DFT results

When rhombohedral FePtPdNi (space group R3m) (biaxial ε∥ = +1%, (10-10) plane) is calculated with vdW-DF-cx, the near-Fermi-level density of states (DOS, window half-width ≈ 0.2 eV) is 0.988 states/eV per atom, the Fermi-surface average of vF is 3.477 10⁵ m/s, the spin polarization near the Fermi level is -48.72 % and the largest atomic spin magnetic moment is 2.821 μ_B.

We ran HSE03 on trigonal YIn2N3 (space group P-3m1) and found that its calculated lowest direct band-gap energy E_dir is 1.558 eV.